Computed values

Within GFN1-xTB (tight binding), Ga₂Al₂NP₃ (Cm) (+2% (100) biaxial strain) is found to have a volume of 20 Å³ per atom. SrCuMn₂F₈ (Cmmm) was studied in HSE06 (remark: doubtful), where its net magnetic moment equals 0.8 μB per atom. Within PBEsol, SrAuZnAs2 (I-4m2) is found to have a volume of 21 Å³ per atom. MgTaAg6 (P4/mmm) was studied in PBEsol, where its density of states within about 0.2 eV of the Fermi level equals 0.652 states/eV per atom.